DFT results

| compound | symmetry | functional | result |
|---|---|---|---|
| C16H14MnN3O4 | P-1 | r2SCAN+rVV10 | hole mass (along a) 4.8 m_e |
| orthorhombic KMoO2F3 | Imma | r2SCAN | hole mass (along a) 1.5 m_e |
| monoclinic LaCrF7 | P21/c | r2SCAN+U | hole mass (at 4° from a) 12 m_e; hole mass (along b) 14 m_e |
| tetragonal Rb2MnCl4 | I4/mmm | r2SCAN+U+rVV10 | hole mass (in the ab plane) 6.3 m_e; hole mass (along c) 4.1 m_e |
| monoclinic MnTiS4 | P2/m | r2SCAN+rVV10 | hole mass (along a) 0.19 m_e; hole mass (along b) 0.31 m_e; hole mass (normal to the ab plane) 5.8 m_e |
| triclinic KEu(SeO4)2 | P-1 | r2SCAN | hole mass (at 18° from [01−1]) 12 m_e; hole mass (at 19° from the normal to the ac plane) 16 m_e; hole mass (at 6° from the normal to the bc plane) 37 m_e |
| trigonal CsK2Br3 | P-3m1 | r2SCAN+rVV10 | hole mass (in the ab plane) 3.6 m_e; hole mass (along c) 3.9 m_e |
| 3R-TaSe2 | - | r2SCAN+rVV10 | hole mass (in the ab plane) 0.95 m_e; hole mass (along c) 7.8 m_e |
| rhombohedral AcCo2PaO6 | R-3 | r2SCAN+U | hole mass (in the ab plane) 3.1 m_e; hole mass (along c) 3.0 m_e |
| RbNiInBr6 | P312 | r2SCAN+U+rVV10 | hole mass (in the ab plane) 2.5 m_e |
| FeSn3(PO4)6 | R3 | r2SCAN+U | hole mass (in the ab plane) 26 m_e; hole mass (along c) 33 m_e |
| KAuUSe3 | Cmcm | r2SCAN+rVV10 | hole mass (along a) 1.8 m_e; hole mass (along c) 3.5 m_e |
| orthorhombic RbAlBr4 | Pnma | r2SCAN+rVV10 | hole mass (along b) 1.2 m_e; hole mass (along c) 22 m_e; hole mass (along a) 38 m_e |
| Zn3PAt3 | Pm | r2SCAN+rVV10 | hole mass (along b) 0.39 m_e; hole mass (at 11° from a) 2.1 m_e; hole mass (at 11° from the normal to the ab plane) 2.6 m_e |
| triclinic CeS2I2 | P-1 | r2SCAN+rVV10 | hole mass (at 6° from [1−1−1]) 2.1 m_e; hole mass (at 11° from [1−11]) 4.9 m_e; hole mass (at 13° from [11−1]) 34 m_e |
| Na2BaPuBr8 | P2/m | r2SCAN+rVV10 | hole mass (at 14° from [101]) 0.55 m_e; hole mass (at 15° from [10−1]) 4.8 m_e |
| CsRbAuP | P21/m | r2SCAN+rVV10 | hole mass (at 19° from c) 1.1 m_e; hole mass (along b) 1.3 m_e; hole mass (at 19° from the normal to the bc plane) 4.0 m_e |
| monoclinic PbPuO5 | C2/c | r2SCAN | hole mass (along b) 1.5 m_e; hole mass (normal to the bc plane) 3.6 m_e; hole mass (along c) 6.7 m_e |
| orthorhombic Sr2FeScO5 | Cmc21 | r2SCAN+U | hole mass (along c) 1.4 m_e; hole mass (along a) 3.3 m_e; hole mass (along b) 33 m_e |
| monoclinic LiCuMn2O6 | Cm | r2SCAN+U | hole mass (along b) 3.3 m_e; hole mass (at 3° from c) 4.2 m_e; hole mass (at 3° from the normal to the bc plane) 25 m_e |
| monoclinic K3TlCe2S6 | C2/m | r2SCAN+rVV10 | hole mass (at 5° from c) 1.3 m_e; hole mass (along b) 2.2 m_e; hole mass (at 5° from the normal to the bc plane) 12 m_e |
| monoclinic C2H3AgN4 | C2/c | r2SCAN+rVV10 | hole mass (along b) 1.6 m_e; hole mass (along [101]) 2.7 m_e |
| trigonal K6Po2O | P-3m1 | r2SCAN+rVV10 | hole mass (in the ab plane) 3.2 m_e; hole mass (along c) 3.4 m_e |
| monoclinic Cu2AuF6 | C2/c | r2SCAN | hole mass (at 17° from c) 21 m_e |